DFT results

r²SCAN+rVV10 predicts that Sn₂Ge₂Sb₅ (R3m) has an E_form of 0.03 eV per atom.
r²SCAN+rVV10 predicts that RbCuGe₂Te₃ (P6₃/m) has a net spin moment of 0.00 μB per atom.